Calculated properties

Q: What does the study of adsorption in BEEF-vdW (on RPBE's structures) give for a (1 0 0)-oriented Ti₇WN₈ surface (Fm3̄m)?
A: The BEEF-vdW ensemble uncertainty in the H adsorption energy is 0.20 eV, the BEEF-vdW ensemble uncertainty in the N adsorption energy is 0.37 eV and the BEEF-vdW ensemble standard deviation of E_ads(H) − E_ads(N) is 0.21 eV.